Simulation summary

With DFT (r2SCAN), we obtain for cubic Fe8Co16Sn7B (No. 225) a volumetric mass density of 9.07 g/cc, a formation energy with respect to competing phases of 114 meV atom⁻¹, a cohesive energy of 4.45 eV atom⁻¹ and a total density of states (TDOS) at E_F of 0.14 per eV per atom.
Calculations on monoclinic Hf2O3Se (No. 14) with DFT (r2SCAN) yield a volumetric mass density of 10.11 g/cc, a formation energy with respect to competing phases of 93 meV atom⁻¹ and a cohesive energy of 7.11 eV atom⁻¹.
With r2SCAN+rVV10, we obtain for rhombohedral Pr2CoSi (No. 160) a volumetric mass density of 5.80 g/cc, a formation energy with respect to competing phases of 102 meV atom⁻¹ and a total density of states (TDOS) at E_F of 0.80 per eV per atom.
With r2SCAN+U, we obtain for triclinic Ba3PdV4(PO4)8 (No. 1) a volumetric mass density of 3.72 g/cc and a formation energy with respect to competing phases of 26 meV atom⁻¹.
With DFT (r2SCAN), we obtain for monoclinic Ba3PtZrSe2S4 (No. 9) a volumetric mass density of 5.40 g/cc, a formation energy with respect to competing phases of 57 meV atom⁻¹ and a cohesive energy of 5.01 eV atom⁻¹.
With r2SCAN+U+rVV10, we obtain for Mg2In2Se5 (R3m) a volumetric mass density of 4.65 g/cc and a formation energy with respect to competing phases of 39 meV atom⁻¹.
Calculations on CaAuGa (Pnma) with DFT (r2SCAN) yield a volumetric mass density of 8.01 g/cc, a formation energy with respect to competing phases of 7 meV atom⁻¹, a cohesive energy of 3.55 eV atom⁻¹ and a total density of states (TDOS) at E_F of 0.41 per eV per atom.
With DFT (r2SCAN), we obtain for CaSm2Gd5N8 (I4/mmm) a volumetric mass density of 8.28 g/cc, a formation energy with respect to competing phases of 27 meV atom⁻¹ and a total density of states (TDOS) at E_F of 0.26 per eV per atom.
With r2SCAN+rVV10, we obtain for hexagonal Ca4Ge2S3 (No. 194) a volumetric mass density of 3.20 g/cc, a formation energy with respect to competing phases of 25 meV atom⁻¹ and a cohesive energy of 4.74 eV atom⁻¹.
As measured, Y3Sc2Ga3O12 (garnet, Ia-3d) has a density of 5.2 g/cm³. With DFT (r2SCAN), we obtain for trigonal Y3Sc2Ga3O12 (No. 157) a volumetric mass density of 5.16 g/cc, a formation energy with respect to competing phases of 70 meV atom⁻¹ and a cohesive energy of 6.34 eV atom⁻¹.
Calculations on monoclinic Li2ZnSnSe2S2 (No. 4) with DFT (r2SCAN) yield a volumetric mass density of 3.77 g/cc, a formation energy with respect to competing phases of 11 meV atom⁻¹ and a cohesive energy of 3.35 eV atom⁻¹.
Calculations on monoclinic ordered Ba0.5Sr0.5TeO3 (No. 4) with r2SCAN+rVV10 yield a volumetric mass density of 5.35 g/cc, a formation energy with respect to competing phases of 13 meV atom⁻¹ and a cohesive energy of 4.76 eV atom⁻¹.
Calculations on cubic NiZnP (No. 216) with DFT (r2SCAN) yield a volumetric mass density of 6.39 g/cc, a formation energy with respect to competing phases of 88 meV atom⁻¹, a cohesive energy of 3.47 eV atom⁻¹ and a total density of states (TDOS) at E_F of 0.42 per eV per atom.
With HSEsol, we obtain for monoclinic Sr7HgSc16Se32 (No. 8) a volumetric mass density of 4.55 g/cc and a formation energy with respect to competing phases of 33 meV atom⁻¹.
With DFT (r2SCAN), we obtain for Rh4PdCu4Zn7Ge2 (P4/mmm) a volumetric mass density of 9.66 g/cc and a formation energy with respect to competing phases of 46 meV atom⁻¹.
Calculations on rhombohedral Nb8Fe9Al7 (No. 166) with DFT (r2SCAN) yield a volumetric mass density of 6.86 g/cc, a cohesive energy of 5.21 eV atom⁻¹ and a total density of states (TDOS) at E_F of 0.73 per eV per atom.